DFT results

Formula & Case & Method & Remark & Effective coordination number in cation layer 1 from the surface, averaged over both faces & Effective coordination number in cation layer 2 from the surface, averaged over both faces & Effective coordination number in cation layer 3 from the surface, averaged over both faces \\
\hline
unsupported 6-cation-layer Hf0.5Zr0.5O2 (100) slab cleaved from the antipolar Pbca phase & indexed on a 10.0 × 5.2 × 5.1 Å cell, Hf and Zr in alternate planes, with 3 H2O taken up on each face per 27 Å² cell & r²SCAN+rVV10 & not checked against measurements & 6.8 & 6.8 & 6.9 \\